First-principles data

When gaseous La(OMe)3 (name: trimethoxolanthanum) is calculated with PBE0-D3(BJ)//ωB97X-D3(BJ) (remark: not checked against measurements), the vertical ionization energy is 8.60 eV, the adiabatic ionization energy is 8.12 eV, the vertical electron affinity is 0.40 eV, the adiabatic electron affinity is 0.47 eV and the anion vertical detachment energy is 0.61 eV. We ran PBE0-D3(BJ) on gaseous [PbMe2]2 and found that its dipole moment is 0.54 D, its HOMO energy is -6.04 eV, its calculated HOMO-LUMO gap is 4.33 eV, its zero-point energy is 369.6 kJ/mol, its standard entropy at 298 K is 508 J/(mol K) and its harmonic wavenumber of the strongest infrared band is 574 cm-1. When the reaction O-H* + MoO2Cl2 → O-MoOCl2(OH)* on amorphous WO3 surface bearing 4.1 OH groups per square nanometer, a model of the native oxide on W metal (A = 1.46 nm² per cell) is calculated with r²SCAN+rVV10 (remark: one patch of a glass that a learned potential made), the H-O distance at the transition state (a bond that the reaction forms) is 1.14 Å, the Mo-O distance at the transition state (a bond that the reaction forms) is 3.12 Å, the O-H distance at the transition state (a bond that the reaction breaks) is 1.27 Å and the lower bound on the transition state's imaginary frequency is 498 cm-1. We ran B2GP-PLYP-D3(BJ)//ωB97X-D3(BJ) on the gas-phase dissociation ZnEt(SMe) → Zn(SMe) + C2H5 (remark: not checked against measurements) and found that its bond dissociation energy at 0 K is 2.77 eV. We ran r²SCAN+rVV10 on a Cl atom (bonded to Si; one of 2 alike) of intact adsorbed SiH2Cl2 on bare C54-TiSi2(001) (coverage 0.64 per nm²) (remark: the thin slab distorts; the surface is metastable, as it has a lower form; at best metastable, as a reacted form is lower) and found that its bond length Cl-Si is 2.11 Å and its height above the adsorbate-free surface's top heavy atom is 3.3 Å. When the hydrogenation of hfac* by N2H4* to hfacH* and NH2NH* on Ir(111) (Hhfac: hexafluoroacetylacetone (enol), hfac: hexafluoroacetylacetonate) is calculated with rev-vdW-DF2 (remark: not checked against measurements), the reaction energy (each species adsorbed separately) is -0.36 eV. When Al replacing Ce in fluorite CeO2 is calculated with r²SCAN with HSE06 band edges (remark: this method missed its lab check), the highest stable charge is 3 e and the lowest stable charge is -1 e. We ran ωB97M-V/SMD//B3LYP-D4 on the MoO3 model cluster MoO2(OH)-OMoO2OH at the first transition state of its molybdenum–oxygen bond cleavage by HCl in aqueous medium (3 further explicit waters, etchant at 1 mol/L, its parts already together, a path on which the metal first binds the new group; at this point: Mo-Cl forms) and found that its Mo-O Wiberg bond order (bond to the leaving group) is 0.73, its intrinsic atomic orbital charge on the central Mo is 1.90 e, its intrinsic atomic orbital charge on the leaving O is -0.80 e and its Mo-Cl Wiberg bond order (forming bond) is 0.17. We ran HSE06 + one-dimensional multiphonon theory on As replacing Si in beta-N4Si3 (P63/m, #176) (μ_tot(q = 0) = 1 μB, μ_tot(q = -1) = 0 μB, q = 0 in a metastable atomic configuration) (remark: it has rearranged away from the named sites; one charge is never the lowest (negative U); from an extrapolated curve; other routes probably dominate; near or past the s-wave limit, so it only shows fast capture; such values missed their lab check badly, and real capture can be far faster) and found that its direct multiphonon capture cross-section at 300 K (hole capture at charge -1) is 5.1e-15 cm², its direct multiphonon capture cross-section at 150 K (hole capture at charge -1) is 8.7e-15 cm², its direct multiphonon capture cross-section at 450 K (hole capture at charge -1) is 4.5e-15 cm², its direct multiphonon capture coefficient at 300 K (hole capture at charge -1) is 5.9e-08 cm³/s and its activation energy of the capture cross-section near 300 K (hole capture at charge -1) is -0.01 eV. We ran ωB97M-V/C-PCM//B3LYP-D4 on the aqueous cleavage of the Ti-O bond of Ti(OH)3-OTi(OH)3 (a cluster model of TiO2) by HF2⁻ (3 further explicit waters, etchant at 1 mol/L, a path on which the metal first binds the new group) (remark: this method missed its lab check; the change with temperature is unreliable; the metal has fewer neighbors than in many solids, so may react far more easily than its film; the metal may hold too few waters; ωB97M-V's barriers on metals are below measured ones; forms with a further bridge, which can be much lower, were left out) and found that its log10 of the Eyring rate per bond in s⁻¹ (80 °C, 1 mol/L of etchant) is 5.3. When the reaction CpH* → (Cp)* + H* on Ru/Si-terminated CsCl-type RuSi(110) is calculated with optB88-vdW//rev-vdW-DF2 (remark: the same calculation in rev-vdW-DF2 missed its lab check), the activation barrier from the adsorbed reactant is 1.04 eV and the energy of the transition state relative to the gas-phase reactant is -0.24 eV. We ran hybrid DFT (HSE06) on an O vacancy near the interface of amorphous SiO2 on amorphous InGaZnO4 (1.2 Å into the amorphous InGaZnO4 from interface 2, at a site bonded to 3 In) (remark: one site in one model; shallow levels aren't counted; includes a wider rearrangement of the stack; a lower structure may be missing) and found that its stable charge with the Fermi level at the VBM of amorphous InGaZnO4 is 2 e and its stable charge with the Fermi level at the CBM of amorphous InGaZnO4 is 0.00 e. We ran transition-state theory on r²SCAN+rVV10 on the reaction Si-H + H2S → Si-SH + H2 of one molecule with one Si-H bond in hydrogenated amorphous silicon carbonitride (SiCN:H) with 39% H (modelled as Si36N22C28H54) (at one 1.49 Å bond picked for a low transition state, with the attacked Si bonded to 1 H, 2 N and 1 C, and the leaving H to 1 Si) (remark: not checked against measurements; the glass is a bond-switching model; other bonds change too; no tunnelling or back reaction) and found that its log10 of the prefactor in s⁻¹ (including the zero-point term, 25 °C) is 12.1, its log10 of the rate constant in s⁻¹ (once the molecule is beside the bond, 400 °C) is -1.9, its log10 of the rate per bond in s⁻¹ (in equilibrium with the gas at 1 bar, 400 °C) is -5.0, its log10 of the prefactor in s⁻¹ (including the zero-point term, 400 °C) is 11.8, its log10 of the rate constant in s⁻¹ (once the molecule is beside the bond, 900 °C) is 4.0 and its log10 of the rate per bond in s⁻¹ (in equilibrium with the gas at 1 bar, 900 °C) is -0.2. We ran PBEsol ΔSCF on r²SCAN geometries on Ir on Si's site in diamond cubic Si (Fd-3m) (charge -1, atom: Si with 3 Si at 2.33 Å and 1 Ir at 2.34 Å, 2.3 Å from the defect) (remark: such values missed their lab check; one k-point can split like atoms by about 0.3 eV; the frozen core may make Si's shifts 10 to 20% too large) and found that its core-level Si 2p binding-energy shift (relative to the perfect crystal) is -0.93 eV. We ran r²SCAN+rVV10 on polar Pca2₁ ZrO2 containing Ba on 3.12% of cation sites together with compensating O-site vacancies on 1.56% of O sites ((111) layer biaxially strained by +2%, one Zr31BaO63 quasirandom cell, no configurational averaging) (remark: not checked against measurements) and found that its lattice constant a is 5.339 Å, its lattice constant b is 5.104 Å and its lattice constant c is 5.141 Å. We ran rev-vdW-DF2 on Pt(MeCp)Me3 adsorbed on Ru(0001), with a quarter layer of O in hcp hollows (2×2) (adsorbed without dissociation, 0.99/nm²) (remark: not checked against measurements; partly dissociated, with a bond stretched by over 18%) and found that its adsorption energy (negative if bound) is -1.08 eV. When substitutional F on the O site in amorphous In-Zn-O (In:Zn = 1:5) (at an O site with original Zn–O bond lengths of 1.93, 1.99, 2.04 and 2.07 Å) is calculated with HSE06 (relaxed in HSE06) (remark: a learned potential made the glass; not checked against measurements; one site in one model), the reaction energy of filling the O vacancy (negative if favourable) (from ½F2, charge 0 when empty and +1 when filled, Fermi level at the conduction band minimum) is -4.82 eV and the reaction energy of filling the O vacancy (negative if favourable) (from ½F2, charge +2 when empty and +1 when filled, Fermi level at the conduction band minimum) is -3.98 eV. We ran RPBE on r²SCAN+rVV10 geometries on Na adatom on free-standing graphene with a 21.8° tilt grain boundary of pentagon-heptagon pairs (remark: not checked against measurements) and found that its barrier to pass through the sheet from where it lands is 9.46 eV. We ran DFT (r2SCAN) on an O atom (bonded to 3 In; to 4 In without the defect; 3.47 Å from the defect) at an O vacancy (charge 0; the missing O was bonded to 3 In and 1 Zn; nearest metals In at 2.0 Å, In at 2.4 Å, Zn at 2.6 Å, In at 2.8 Å and Zn at 3.4 Å) in amorphous indium zinc oxide with an atomic In:Zn ratio of 1:1 (remark: such values missed their lab check; a learned potential made the glass) and found that its quadrupole coupling C_Q of ¹⁷O is 4.90 MHz and its field-gradient asymmetry η is 0.40. When a free-standing (001) slab of polar orthorhombic (Pca21) Hf0.5Zr0.5O2 with 8 cation layers (polar axis along c, alternating Hf and Zr planes, 1 OH⁻ adsorbed on the positive surface and 1 H⁺ on the negative surface per 26 Å² cell) is calculated with r²SCAN+rVV10 (remark: not checked against measurements), the mean cation Bader charge in cation layer 1 (counted from the polarization's positive face) is 2.63 e, the mean cation Bader charge in cation layer 2 (counted from the polarization's positive face) is 2.67 e, the mean cation Bader charge in cation layer 3 (counted from the polarization's positive face) is 2.67 e, the mean cation Bader charge in cation layer 4 (counted from the polarization's positive face) is 2.67 e, the mean cation Bader charge in cation layer 5 (counted from the polarization's positive face) is 2.67 e and the mean cation Bader charge in cation layer 6 (counted from the polarization's positive face) is 2.67 e. We ran rev-vdW-DF2 on Nb in place of one Co atom 0.7 Å below the Si-terminated CoSi2(111) surface and found that its height of Nb above the clean surface's top atoms is -0.24 Å, its displacement of Nb from the lattice site is 0.44 Å, its distance from Nb to the nearest Si is 2.59 Å, its Bader charge of Nb is 0.82 e and its largest displacement of a host atom is 0.59 Å. We ran LC-ωPBE-D3(BJ)/SMD//B3LYP-D4 on the aqueous oxidation of the Si-Si bond of SiH2-SiH2 in the ring SiH2(SiH2)4 (a cluster model of amorphous silicon) by HO2⁻ (extra explicit H2O: 3, etchant: 1 mol/L, reaction type: multistep oxidation) (remark: this method missed its lab check) and found that its Gibbs energy barrier at 25 °C (largest rise from the reactants or any minimum reached first) is 79.9 kJ/mol and its log10 of the Eyring rate per bond in s⁻¹ (25 °C, 1 mol/L of etchant) is -1.2. When an O atom (neighbours Zn at 1.95 Å (which has 4 O), Zn at 1.96 Å (4 O), Zn at 2.05 Å (4 O), In at 2.23 Å (6 O); 2.9 Å from the defect) at an O vacancy (charge +2; the missing O was bonded to 2 In and 2 Zn; nearest metals In at 2.0 Å, Zn at 2.3 Å, Zn at 2.3 Å, In at 3.0 Å and Zn at 3.4 Å) in amorphous In-Ga-Zn-O (In:Ga:Zn = 3:1:1) is calculated with LAK on r²SCAN geometries (remark: such values missed their lab check; a learned potential made the glass; includes a lasting rearrangement of the glass), the quadrupole coupling C_Q of ¹⁷O is -2.71 MHz and the field-gradient asymmetry η is 0.14. When an O atom (in Cl3H3HfO4Ta; bonded to H and Ta; donating an H bond to O) of the adsorbed product of the step Ta-O-H* + HfCl4 → Ta-O-HfCl3* + HCl (earlier: TaCl5 binds at O-H and loses Cl as HCl, then H2O replaces the grafted group's Cl with OH, releasing HCl (four times)) on (101) surface of α-cristobalite SiO2 with a single-silanol density of 4.9 nm⁻² (adsorbed at an areal density of 0.61/nm²) is calculated with HSE06 ΔSCF on r²SCAN+rVV10 geometries (remark: its lab check passed, but had no case like this; the product may have lower forms), the core-level O 1s binding energy (from the vacuum level of the adsorbate-free surface, calibrated to one measured line) is 537.51 eV and the core-level O 1s binding-energy shift (relative to the substrate's own line) is -0.44 eV. When an O atom (bonded to 2 In and 1 Ga; 3.73 Å from the defect) at interstitial H (charge +1; as a hydroxyl; nearest metals Ga at 2.5 Å, In at 2.6 Å, In at 2.6 Å, In at 2.9 Å and In at 2.9 Å) in amorphous In-Ga oxide (In:Ga = 1:2) is calculated with LAK on r²SCAN geometries (remark: such values missed their lab check; a learned potential made the glass; includes a lasting rearrangement of the glass), the quadrupole coupling C_Q of ¹⁷O is 4.52 MHz. When the reaction AsH3(g) → AsH2* + H* (dissociative adsorption) at the two atoms of one dimer (bare Ge and bare Ge) on clean (001) surface of silicon with 2×1 periodicity (A = 2.36 nm² per surface cell) is calculated with rev-vdW-DF2//r²SCAN+rVV10 (remark: r2SCAN+rVV10 missed its lab check on barriers; the adsorbed state is at another site), the activation barrier (from the adsorbed state) is 0.83 eV. We ran r²SCAN+rVV10 on the reaction Y-O + H2O → Y-OH + H-O of one molecule with one Y-O bond in vitreous Y2Si2O7 (at one representative 2.37 Å Y–O bond, attacked Y coordinated by 7 O, leaving O by 1 Si and 2 Y at 87° and 129° to that bond) (remark: barely checked against measurements; a learned potential made the glass; other bonds change too; probably about 0.2 eV too low, to judge by coupled cluster on molecules; the search is unsure in glasses with a metal; the attacked bond doesn't fully break) and found that its transition-state energy (relative to the free gas and the empty glass) is 0.84 eV. When the wet-etch step in which aqueous HF2⁻ breaks the Si-H bond of SiGe (modeled as the cluster Si(GeH3)F2-H) (associative pathway, 3 additional explicit waters, etchant concentration 1 mol/L) is calculated with ωB97M-V/SMD//B3LYP-D4 (remark: this method missed its lab check), the electronic energy of the reactant complex relative to the separated reactants is -26.4 kJ/mol, the electronic energy of the first transition state relative to the separated reactants (Si-F forms) is -33.2 kJ/mol, the electronic energy of the first intermediate relative to the separated reactants (adduct) is -70.1 kJ/mol, the electronic energy of the second transition state relative to the separated reactants (Si-F forms and H transfer) is -41.9 kJ/mol, the electronic energy of the second intermediate relative to the separated reactants (adduct) is -58.3 kJ/mol and the electronic energy of the third transition state relative to the separated reactants (Si-H breaks and H transfer) is -34.1 kJ/mol. When the reaction H* + H* → H2(g) (recombinative desorption) at two neighbouring top atoms (Ga-H and Ga-H) on H-covered GaN(0001), strained by +3.0% in its plane (H adatoms at 0.75 per surface atom, 1.11 nm² cell) is calculated with r²SCAN+rVV10 (remark: not checked against measurements), the reaction energy (to the separated products) is 2.33 eV, the reaction energy (to the adsorbed products, before desorption) is 2.13 eV and the desorption energy of the gaseous product is 0.20 eV. When parallel bilayer GaS with AbbA BccB stacking (site order bottom to top, uppercase = anion, symmetric double-gate doping, Tel = 300 K, fixed ions) is calculated with r²SCAN+rVV10 (remark: not checked against measurements), the share of the carriers on layer 1 from the bottom with 3×10¹³ holes per cm² is 0.50, the share of the carriers on layer 2 from the bottom with 3×10¹³ holes per cm² is 0.50, the share of the carriers on layer 1 from the bottom with 1×10¹³ holes per cm² is 0.49, the share of the carriers on layer 2 from the bottom with 1×10¹³ holes per cm² is 0.51, the share of the carriers on layer 1 from the bottom with 0.3×10¹³ holes per cm² is 0.49 and the share of the carriers on layer 2 from the bottom with 0.3×10¹³ holes per cm² is 0.51. When Ru on Ti's site in amorphous TiSi (mean over sites) is calculated with PBEsol on r²SCAN geometries (remark: not checked against measurements; a learned potential made the glass), the substitution energy (against bulk Ru and bulk Ti) is 0.36 eV. When the Kr + Nb system (two neutral atoms in free space) (energies in the center-of-mass system, collision at zero impact parameter, lowest state found) is calculated with scalar-relativistic ωB97M-V (remark: not checked against measurements), the distance of closest approach (at 1000 eV) is 0.637 Å and the distance of closest approach (at 3000 eV) is 0.4577 Å.